Computed values

Task: estimate the rev-vdW-DF2 result for an ordered monolayer of the thiol C8H18S (R-SH → RS* + ½ H2, R = octyl) on clean copper (100) surface (3.94 molecules/nm², 1 per cell) (remark: this kind of calculation missed its lab check; without the metal adatoms that real thiolates bind; such tilts were far too large).
Answer: tilt of the tails from the surface normal 48 degrees

Task: estimate the rev-vdW-DF2 result for an ordered monolayer of the sulfonic acid C10H5F17O3S (R-SO3H → RSO3* + ½ H2, R = 1H,1H,2H,2H-perfluorodecyl) on clean tungsten (110) surface (2.83 molecules/nm², 1 per cell) (remark: this kind of calculation missed its lab check; such tilts were far too large).
Answer: tilt of the tails from the surface normal 49 degrees